{"formula": "O vacancy in the vicinity of the a-InGaZnO4/a-SiO2 interface", "case": "d = 1.6 Å from interface 1 into a-SiO2, first shell 2 Si / 1 Zn", "xc": "HSE06 hybrid DFT", "remark": "one site in one model", "net spin moment (charge state +2) [μB]": 0.00, "shortest distance across the vacancy, Si-Zn (charge state +2) [Å]": 2.85}
{"formula": "substitutional Zn on the In site in freestanding InSe monolayer", "xc": "HSE06 hybrid DFT", "remark": "such sites, shapes and spins missed their lab check", "net spin moment (charge -1) [μB]": 0.0, "distance from the Zn atom to its nearest neighbour, Se (charge -1) [Å]": 2.52, "Bader charge of the Zn atom (charge -1) [e]": 0.62}
{"formula": "an adatom of Al on free-standing monolayer 1T-HfS2", "xc": "HSE06 hybrid DFT", "remark": "a carrier spreads over the cell; such sites, shapes and spins missed their lab check", "net spin moment (charge 0) [μB]": 1, "distance from the Al atom to its nearest neighbour, S (charge 0) [Å]": 2.64, "height of the Al atom above the sheet's outer atomic plane (charge 0) [Å]": 1.70, "Bader charge of the Al atom (charge 0) [e]": 0.97}
{"formula": "Sn-for-Ge substitution in suspended single-layer GeSe with puckered (phosphorene-like) structure", "xc": "HSE06 hybrid DFT", "remark": "such sites, shapes and spins missed their lab check", "net spin moment (charge 0) [μB]": 0.0, "distance from the Sn atom to its nearest neighbour, Se (charge 0) [Å]": 2.71, "Bader charge of the Sn atom (charge 0) [e]": 0.91, "net spin moment (charge -2) [μB]": 0.0, "distance from the Sn atom to its nearest neighbour, Se (charge -2) [Å]": 2.73, "Bader charge of the Sn atom (charge -2) [e]": 0.58}
{"formula": "O dangling bond (backed by one Si) near the interface of SiO2 on Si(111)", "case": "d_int = 4.2 Å (in a-SiO2, from interface #1)", "xc": "HSE06 hybrid DFT", "remark": "one site in one model; the defect moves or rebonds away from this site", "net spin moment (charge state +1) [μB]": 0.00, "length of the O atom's shortest bond, to Si (charge state +1) [Å]": 1.633, "intrinsic atomic orbital (IAO) charge of the O atom (charge state +1) [e]": -0.92}
{"formula": "O vacancy in the vicinity of the a-InGaZnO4/a-Al2O3 interface", "case": "4-coordinated site (all Al) in amorphous Al2O3, 3.2 Å away from interface 1", "xc": "HSE06 hybrid DFT", "remark": "one site in one model", "net spin moment (charge state +1) [μB]": 1, "shortest distance across the vacancy, Al-Al (charge state +1) [Å]": 2.88, "largest Hirshfeld spin of one atom, on Al (charge state +1) [μB]": 0.20}
{"formula": "a Si dangling bond (backed by two Si and one O) near the interface of Al2O3 on Si(001)", "case": "0.6 Å into the Si from interface 1, the upper (001) face of Si against Al2O3", "xc": "HSE06 hybrid DFT", "remark": "one site in one model", "net spin moment (charge state -1) [μB]": 0.00, "length of the Si atom's shortest bond, to O (charge state -1) [Å]": 1.81, "intrinsic atomic orbital (IAO) charge of the Si atom (charge state -1) [e]": 0.21}
{"formula": "an O vacancy near the interface of monoclinic HfO2(001) on amorphous SiO2", "case": "1.5 Å into the monoclinic HfO2 from interface 1, at a site bonded to 3 Hf", "xc": "HSE06 hybrid DFT", "remark": "one site in one model", "net spin moment (charge state +1) [μB]": 1, "shortest distance across the vacancy, Hf-Hf (charge state +1) [Å]": 3.50, "largest Hirshfeld spin of one atom, on Hf (charge state +1) [μB]": 0.35}
{"formula": "near-interface N dangling bond back-bonded to two Ga and one Al for Si3N4 on polar Al0.25Ga0.75N faces", "case": "N-face Al0.25Ga0.75N(000-1)/Si3N4, interface no. 2, 1.1 Å on the Al0.25Ga0.75N side", "xc": "HSE06 hybrid DFT", "remark": "one site in one model", "net spin moment (charge state 0) [μB]": 1, "length of the N atom's shortest bond, to Al (charge state 0) [Å]": 1.895, "intrinsic atomic orbital (IAO) charge of the N atom (charge state 0) [e]": -0.64, "largest Hirshfeld spin of one atom, on N (charge state 0) [μB]": 0.74}
{"formula": "V_O defect in the interface region of Al2O3 on Al0.25Ga0.75N(0001)", "case": "4.7 Å inside the a-Al2O3 layer, measured from interface 2 with the N-face (000-1) of Al0.25Ga0.75N, site bonded to 3 Al atoms", "xc": "HSE06 hybrid DFT", "remark": "one site in one model", "net spin moment (charge state +1) [μB]": 1, "shortest distance across the vacancy, Al-Al (charge state +1) [Å]": 3.18, "largest Hirshfeld spin of one atom, on Al (charge state +1) [μB]": 0.28}
{"formula": "near-interface W_In after H addition in a stack of amorphous Al2O3 on (001)-oriented bixbyite In2O3", "case": "6.6 Å away from interface 1, within the bixbyite In2O3", "xc": "HSE06 hybrid DFT", "remark": "one site in one model; the passivant doesn't stay bonded at the defect", "net spin moment (charge state +2) [μB]": 2, "largest Hirshfeld spin of one atom, on W (charge state +2) [μB]": 1.49}
{"formula": "free-standing 2H-WSe2 monolayer with Sn at the Se site", "xc": "HSE06 hybrid DFT", "remark": "such sites, shapes and spins missed their lab check", "net spin moment (charge +1) [μB]": 1, "distance from the Sn atom to its nearest neighbour, W (charge +1) [Å]": 3.03, "Bader charge of the Sn atom (charge +1) [e]": 0.55, "net spin moment (charge 0) [μB]": 2, "distance from the Sn atom to its nearest neighbour, W (charge 0) [Å]": 2.97, "Bader charge of the Sn atom (charge 0) [e]": 0.41}
{"formula": "single Hf adatom on a freestanding 1T-HfSe2 monolayer", "xc": "HSE06 hybrid DFT", "remark": "such sites, shapes and spins missed their lab check", "net spin moment (charge +2) [μB]": 2, "net spin moment (charge 0) [μB]": 2, "net spin moment (charge -1) [μB]": 1, "net spin moment (charge -2) [μB]": 0.0}
{"formula": "N on Si's site with added H near the interface of HfO2/SiO2 on Si0.75Ge0.25(001) strained to Si", "case": "2.7 Å into the Si0.75Ge0.25 from interface 1, its upper (001) face against SiO2", "xc": "HSE06 hybrid DFT", "remark": "one site in one model", "net spin moment (charge state 0) [μB]": 0.00}
{"formula": "near-interfacial C-site Si in the SiO2/4H-SiC(11-20) system", "case": "2.0 Å past interface 2 into 4H-SiC, position bonded to 4 silicon atoms", "xc": "HSE06 hybrid DFT", "remark": "one site in one model", "net spin moment (charge state 0) [μB]": 0.00, "length of the Si atom's shortest bond, to C (charge state 0) [Å]": 1.982, "intrinsic atomic orbital (IAO) charge of the Si atom (charge state 0) [e]": 0.07}
{"formula": "Si3≡Si• dangling bond near the HfO2/Si(001) interface", "case": "in the silicon layer, 0.7 Å away from interface 2 with HfO2, bottom (001) face", "xc": "HSE06 hybrid DFT", "remark": "one site in one model", "net spin moment (charge state -1) [μB]": 0.00, "length of the Si atom's shortest bond, to Si (charge state -1) [Å]": 2.354, "intrinsic atomic orbital (IAO) charge of the Si atom (charge state -1) [e]": -0.39}